DFT results

Q: What does a mean-field microkinetic model on rev-vdW-DF2 (worse than guessing on published processes) give for thermal atomic layer deposition of Mo on Mo(110) from MoO2Cl2 and H2, with MoO2Cl2 dosed first (doses: 10 Pa for 2 s then 100 Pa for 10 s, with 5 s purges) (remark: this model missed its lab check; saturation is unsure, as dense layers rebuild the surface; no growth of Mo; that may be false, as this functional puts deposition too far uphill)?
A: The net GPC (Mo, 200 °C) is 0.00 atoms/nm².

Task: estimate the a mean-field microkinetic model on r2SCAN+rVV10//rev-vdW-DF2 (worse than guessing on published processes) result for thermal AB-cycle ALD of Mo3Si (A = Mo(CO)6, B = SiH2Cl2) on Si-terminated Mo3Si(110) (doses: 10 Pa for 2 s then 100 Pa for 10 s, with 5 s purges) (remark: this model missed its lab check; growth from the precursor alone may be false; the model has no sink for the precursor's carbon, so any that stays limits growth; no growth of Mo3Si; that may be false, as this functional puts deposition too far uphill).
Answer: net GPC (Mo, 400 °C) 0.025 atoms/nm² and net GPC (Si, 400 °C) 0.051 atoms/nm²

Q: What does a mean-field microkinetic model on r2SCAN+rVV10//rev-vdW-DF2 (worse than guessing on published processes) give for thermal ALD of MoSi2 on Si-terminated tetragonal MoSi2(112) from MoH2Cp2, then SiH4 (doses: 10 Pa for 2 s then 100 Pa for 10 s, with 5 s purges) (remark: this model missed its lab check; growth from the precursor alone may be false; the model has no sink for the precursor's carbon, so any that stays limits growth; saturation is unsure, as dense layers rebuild the surface; no growth of MoSi2; that may be false, as this functional puts deposition too far uphill)?
A: The net GPC (Mo, 100 °C) is 0.00 atoms/nm² and the net GPC (Si, 100 °C) is 0.00 atoms/nm².